Calculated properties

monoclinic Nb2Ta2V (space group C2/m) was studied in PBEsol, where its density of states within about 0.2 eV of the Fermi level equals 1.506 states/eV per atom, its shear modulus (Hill average) equals 48.31 GPa, its Young's modulus (Hill average) equals 133.8 GPa, its Poisson's ratio (Hill average) equals 0.384, its longitudinal speed of sound in a polycrystal equals 4.651 km/s and its transverse speed of sound in a polycrystal equals 2.017 km/s.